Q: What does PBEsol give for Cd4SSeTe2 (#6) (-3% isotropic strain within the (001) plane)?
A: The longest Te bond length in the first coordination shell is 2.783 Å and the lattice strain perpendicular to the (001) planes is 3.366 %.

Task: estimate the LDA result for AlBAs2 (#164).
Answer: near-Fermi-level density of states (DOS, window half-width ≈ 0.2 eV) 0.348 states/eV per atom